Compound; Symmetry; System; measured; Functional; Remark; Result
NaLaTl2I6; R3, No. 146; -; -; PET-OMat-S (machine-learned potential); -; "shear modulus (Hill average) 3.92 GPa; Young's modulus (Hill average) 10.55 GPa; elastic constant C11 17.22 GPa; elastic constant C12 10.21 GPa; elastic constant C13 8.64 GPa; elastic constant C33 13.39 GPa"
ScV3Ru4; P4/mmm; Mn substituting for V (site 2 of 3), 1 in 12; -; PBEsol; -; substitution energy 0.0 eV
LaRhPdGa2; P4/nmm, No. 129; -; -; PBEsol; -; density of states within about 0.4 eV of the Fermi level 0.549 states/eV per atom
Sc4Ir3Ni; I4/mmm; Ru substituting for Ir (site 1 of 2), 1 in 12; -; r2SCAN; -; density of states within about 0.4 eV of the Fermi level 0.395 states/eV per atom
SrMg2Ag4; -; (100) film, about 11 Å thick (on the ordered crystal's own axes), with Pd for the outermost Ag; -; HSE06; -; theoretical band gap 0.0 eV
alpha-GeTe; R3m; Ru substituting for Ge, 1 in 16; undoped GeTe (R3m): optical gap = 0.8 eV (crystalline, approximate absorption edge, probably Burstein-shifted above the true gap); HSE06; -; "theoretical widest gap near the Fermi level 0.584 eV; theoretical gap between filled and empty levels 0.584 eV"
(110)-oriented PtNi2CuAl2 surface; P4mm, No. 99; 8.2 Å thick; -; r2SCAN; -; "mean distance to the nearest neighbour 2.435 Å; distance between the film's outermost nuclei 6.448 Å; shortest distance between two atoms 2.341 Å"
IrCoGe2; P4/mmm; (110) surface, 6.2 Å film; -; vdW-DF2; -; "density of states within about 0.2 eV of the Fermi level 0.834 states/eV per atom; spin polarisation near the Fermi level -26.27 %; largest spin moment on one atom 0.446 μB"
In4BiSb3O8; R-3m; -; -; r2SCAN; -; formation energy -1.3 eV per atom
Sr2MgIr4Sb3; C222; Pt substituting for Ir (site 1 of 3), 1 in 12; -; r2SCAN+SOC; doubtful: it includes the strain energy of another functional's geometry; substitution energy -0.3 eV
SrPd2Sb2; -; (100) film, thickness ~14 Å, Cu replacing the outermost Pd atoms; -; HISS; -; theoretical band gap 0.0 eV
CuAs3O8; C2/m, No. 12; -; -; r2SCAN; -; "lattice constant a 8.058 Å; lattice constant b 5.256 Å; lattice constant c 7.550 Å"